First-principles data

Compound	Space group	System	observed	Method	Result
CaLa2S4	I-42d	substitutional sodium impurity at the calcium site (Na_Ca), on 1 of 4 sublattice sites	-	r2SCAN meta-GGA	substitution energy 3.43 eV
Rb2KVF6	Fm-3m	substitutional oxygen impurity at the fluorine site (O_F), 8.33% O-doped	-	PW91	net spin moment of the cell 3 μB; largest spin moment on one atom 1.837 μB
HfNbCN	R3m	-	-	DFT (PBEsol)	density of states within about 0.2 eV of the Fermi level 0.333 states/eV per atom; mean Fermi velocity 6.688 10⁵ m/s
(110)-oriented AlAs surface	-	t_film = 6.0 Å	bulk AlAs (cubic, F-43m): band gap 2.16 eV (indirect)	HSE06 hybrid DFT	theoretical band gap 0.97 eV